* methylated amorphous SiO2 (a model of SiOCH), with 2.8 Si-CH3 and 1.4 OH per nm², RuO4 adsorbed on a full inhibitor layer of pivalic acid (bound by tBuCOOH + OH* → C5H9O2* + H2O; 0.7 per nm²), 1.45 nm² cell: transition-state theory on optB88-vdW//r²SCAN+rVV10 (remark: not checked against measurements; one patch of a glass that a learned potential made; the slab may have a lower form; with estimated vibrations) Arrhenius activation energy of molecular desorption (250 °C) 0.60 eV, log10 of the rate constant of molecular desorption in s⁻¹ (150 °C) 8.3, log10 of the rate constant of molecular desorption in s⁻¹ (250 °C) 9.7, log10 of the rate constant of molecular desorption in s⁻¹ (350 °C) 10.6